According to MACE-MPA-0 (machine-learned potential), In$_4$Ag$_3$ (space group I4/mmm, no. 139) has a polycrystalline shear modulus in the Voigt-Reuss-Hill approximation of 5.77 GPa, a Hill Young's modulus E$_H$ of 16.53 GPa, an elastic stiffness coefficient c$_{11}$ of 44.02 GPa, an elastic stiffness coefficient c$_{12}$ of 39.36 GPa, an elastic stiffness coefficient c$_{13}$ of 40.31 GPa and an elastic stiffness coefficient c$_{33}$ of 46.65 GPa.

According to MACE-MPA-0+D3(BJ) (machine-learned potential), Al$_2$PAs (space group R3m, no. 160) has a polycrystalline shear modulus in the Voigt-Reuss-Hill approximation of 38.14 GPa, a Hill Young's modulus E$_H$ of 101.1 GPa and an energy relative to the P3m1 phase of -0.91 meV atom⁻¹.

At the GFN1-xTB (tight binding) level, In2PAs (space group Ima2) shows a polycrystalline shear modulus in the Voigt-Reuss-Hill approximation of 18.94 GPa, a Hill Young's modulus E$_H$ of 51.42 GPa, a highest Γ-point phonon frequency of the simulation cell of 328.7 cm⁻¹, a relative energy E$_{rel}$ (reference: R3m ordering) of -2.206 meV atom⁻¹, a Hill-averaged Poisson ratio of 0.357 and an empirically estimated Vickers hardness of 2.861 GPa.

According to PET-OMat-S (machine-learned potential), Ti7NiSi8 (space group Pm) has a polycrystalline shear modulus in the Voigt-Reuss-Hill approximation of 71.91 GPa, a Hill Young's modulus E$_H$ of 184.6 GPa, a Hill-averaged Poisson ratio of 0.284, a longitudinal sound speed in the polycrystalline material of 7.364 km s⁻¹, a v$_t$ (polycrystal) of 4.047 km s⁻¹ and a Debye temperature Θ$_D$ from the average sound velocity of 549.3 K.